DFT-HSE06 predicts that NaLuHf2O4F4 (space group I-42m) has a computed energy band gap of 6.7 eV.

r2SCAN+U predicts that ZnMnFe4O8 (space group Cm) has an average volume per atom of 11 Å³/atom.